Computed values

r²SCAN predicts that cubic Co1 Mg1 Mn2 (space group F-43m, no. 216) (using the Mn2CoAl cell parameters) has a DOS within ~0.2 eV of E_F of 0.945 states/eV per atom, an avg. Fermi velocity v_F of 2.191 10⁵ m/s, a degree of spin polarisation around E_F of -58.54 % and a maximum spin magnetic moment on a single atom of 3.486 μ_B. HSEsol predicts that L12 FePd3 has a DOS within ~0.2 eV of E_F of 0.321 states/eV per atom, a degree of spin polarisation around E_F of -52.27 % and a maximum spin magnetic moment on a single atom of 3.820 μ_B. In experiments on it, the ordered moment is 2.7 μB (Cu3Au type, for Fe). PBEsol predicts that NiAgBi4 (space group P4/mmm) (on the lattice of NiAgIn4) has a DOS within ~0.2 eV of E_F of 0.312 states/eV per atom. PBEsol predicts that hexagonal Al3 Co2 W3 (space group P-62m, no. 189) has a DOS within ~0.2 eV of E_F of 0.649 states/eV per atom. LDA gives tetragonal C4 Ge1 Sn1 Ta4 (space group I-4, no. 82) a DOS within ~0.2 eV of E_F of 0.581 states/eV per atom. LDA (VWN) predicts that MnPt2Ni5 (space group Cmmm) (on the lattice of MnFe2Ni5) has a DOS within ~0.2 eV of E_F of 1.615 states/eV per atom, a degree of spin polarisation around E_F of -2.21 % and a maximum spin magnetic moment on a single atom of 2.590 μ_B. r²SCAN predicts that trigonal C5 Nb1 Si3 Ta1 (space group P3m1, no. 156) has a DOS within ~0.2 eV of E_F of 0.309 states/eV per atom. PBEsol gives Ta8Li (space group I4/mmm) a DOS within ~0.2 eV of E_F of 1.065 states/eV per atom.